| crystal | symmetry | functional | average energy of a set of vacancies [eV] |
|---|---|---|---|
| FeAl₄ | C2/c | r²SCAN | 1.30 |